transition-state theory on HSE06-D3(BJ)//r²SCAN+rVV10 gives the reaction [C4H9O3P]H* + Hf(OtBu)4 → [C4H9O3P]Hf(OtBu)3* + tBuOH (Hf(OtBu)4 = tetrakis(tert-butoxo)hafnium) at a full inhibitor layer of butylphosphonic acid (bound by BuPO3H2 + OH* → PC4H10O3* + H2O; 3.3 per nm²), less one molecule per cell, on amorphous HfO2 with 6.7 OH/nm² (at a gas pressure of 10 Pa, in a 1.19 nm² simulation cell) (remark: not checked against measurements; one patch of a glass that a learned potential made; other bonds change too; with estimated vibrations) a log10 of the reverse rate constant in s⁻¹ (250 °C) of 7.7, a Arrhenius activation energy of desorption of the gaseous product (250 °C) of 0.64 eV and a log10 of the rate constant of desorption of the gaseous product in s⁻¹ (250 °C) of 12.9.
RPBE on r²SCAN geometries predicts that Zn_Ti in a-TiN (average over sites) (remark: not checked against measurements; a learned potential made the glass) has a substitution energy (against bulk Zn and bulk Ti) of 2.96 eV.
HSE06 on r²SCAN geometries predicts that an In atom (bonded to 5 O and 1 H; to 5 O without the defect; 1.98 Å from the defect) at interstitial H (charge -1; as H on metal; nearest metals In at 1.9 Å, In at 2.0 Å, Ga at 2.8 Å, Ga at 3.0 Å and In at 3.1 Å) in In-Ga-Zn oxide (amorphous, 10:1:1 metal atomic ratio) (remark: such values missed their lab check, which had only other elements; a learned potential made the glass; usually not the lowest form at this charge) has a quadrupole coupling C_Q of ¹¹⁵In of 179 MHz.
PW6B95-D3(BJ)//ωB97X-D3(BJ) predicts that the reactant complex of the gas-phase abstraction Rh(Me-amd)(CO)2 + H → Rh(CH3NC(CH3)NCH2)(CO)2 + H2 (doublet; Me-amd: N,N'-dimethylacetamidinate) (remark: not checked against measurements) has an enthalpy at 298 K relative to the separated reactants of -103.7 kJ/mol.
r2SCAN meta-GGA gives an O atom (bonded to 1 In and 2 Ga; 3.81 Å from the defect) at an O vacancy holding two H (charge 0; as one H on metal and a hydroxyl; the missing O was bonded to 3 In; nearest metals In at 2.0 Å, In at 2.1 Å, In at 2.3 Å, Zn at 3.0 Å and Zn at 3.2 Å) in amorphous InGaZnO4 (remark: such values missed their lab check; a learned potential made the glass; it may ionize in a larger cell; includes a lasting rearrangement of the glass) a quadrupole coupling C_Q of ¹⁷O of 5.72 MHz and a field-gradient asymmetry η of 0.24.
transition-state theory on optB88-vdW//r²SCAN+rVV10 predicts that HfCl4 adsorbed on amorphous MoO3 with 4.1 OH/nm² (model of the native oxide on Mo) (at a gas pressure of 10 Pa, in a 1.46 nm² simulation cell) (remark: not checked against measurements; one patch of a glass that a learned potential made) has a log10 of the equilibrium fractional coverage by the intact molecule, ignoring reactions (250 °C) of -3.8.
harmonic transition-state theory on rev-vdW-DF2 gives SiBr4_ad → SiBr3_ad + Br_ad on TiSi2(021) (C49 phase, Si termination, axes b > c > a) (remark: this method missed its lab check on barriers) a log10 of the forward rate constant in s⁻¹ (200 °C) of 11.1, a log10 of the forward rate constant in s⁻¹ (300 °C) of 11.5, a log10 of the forward rate constant in s⁻¹ (400 °C) of 11.7, a log10 of the backward rate constant in s⁻¹ (300 °C, per site at unit coverages) of -1.0 and a log10 of the reaction probability per collision from the gas (300 °C) of -1.6.
ωB97M-V/SMD//B3LYP-D4 with no outer waters predicts that the aqueous equilibrium [RuF2(OH)2(H2O)2] + HF ⇌ [RuF3(OH)(H2O)2] + H2O (remark: not checked against measurements, and ωB97M-V/SMD's mean absolute error on binding constants is 8.1 log units) has a log10 of the equilibrium constant at 25 °C of 3.3 and a standard Gibbs energy of reaction at 25 °C of -19.0 kJ/mol.
transition-state theory on rev-vdW-DF2//r²SCAN+rVV10 predicts that the reaction C4H4N* + H2 → pyrrole + H* at a full inhibitor layer of pyrrole (bound by pyrrole → C4H4N* + ½ H2; 4.0 per nm²) on clean (111) facet of Cu (at a gas pressure of 10 Pa, in a 1.48 nm² simulation cell) (remark: r2SCAN+rVV10 missed its lab check on layers' densities and losses; the loss may only thin the layer) has a log10 of the net rate per site in s⁻¹, ignoring competing reactions (150 °C) of -7.1, a log10 of the net rate per site in s⁻¹, ignoring competing reactions (250 °C) of -5.2, a log10 of the net rate per site in s⁻¹, ignoring competing reactions (350 °C) of -3.9 and a log10 of the net rate per site in s⁻¹, ignoring competing reactions (450 °C) of -3.0.
ωB97X-D3(BJ) gives gaseous GeCpCl3⁻ (doublet, anion of: trichloro(cyclopentadienyl)germane) a smallest Cl-Ge-Cp angle of 81 degrees and a largest Cl-Ge-Cp angle of 110 degrees.
r²SCAN on r²SCAN+rVV10 geometries gives a C atom (in C5H9N2, which has no bond to the surface; bonded to H, C and N; one of 2 alike) of reacted 1,3-dimethylimidazol-2-ylidene (turned into C5H9N2 (with H from the slab, with no bond to the surface)) on H/Ru(0001) (1 ML, fcc hollow) (adsorbate coverage of 0.99 per nm²) (remark: other products may be lower) a Bader charge of C (ground state) of 0.32 e.
GGA-PBEsol gives face-centered cubic Au (r²SCAN geometry) a product ρλ of resistivity and mean free path (constant mean free path) of 8.54 ×10⁻¹⁶ Ω m².